Calculated properties

Task: estimate the r²SCAN+rVV10 result for the etch step ClF3(g) → ClF2 (on 1 O) + F (on 1 Ti) (ClF3 breaking its Cl-F bond) on bare (101)-oriented anatase TiO2 surface (1.16 nm² cell) (remark: not checked against measurements; no saddle was found; the barrier from the intact adsorbed state is unknown).
Answer: energy barrier measured from the path's initial state 0.00 eV

Task: estimate the RPA+rSE@PBEsol//r²SCAN+rVV10 result for InMe3 adsorbed on α-cristobalite SiO2(101) with 2.4 OSiMe3 and 2.4 OH per nm² (coverage 0.61 per nm², intact) (remark: not checked against measurements; distant slab atoms move, so it may depend on the cell's size; one of several forms of this termination).
Answer: E_ads (negative for stable adsorption) -0.67 eV

Q: What does r²SCAN+rVV10//rev-vdW-DF2 give for the decomposition of surface-bound SiOH to surface-bound OH and silicon adatom on Mo(111) (remark: not checked against measurements)?
A: The energy of reaction with all species adsorbed separately is -0.56 eV.

Q: What does r²SCAN-D4//PBE0-D3(BJ) give for the gas-phase reaction TiHCl3 → TiCl2 + HCl (remark: not checked against measurements; the saddle lies below the separated products; the program warned about an electronic state; the products need a change of spin)?
A: The ΔH‡_298K for a single step is 235.9 kJ mol⁻¹.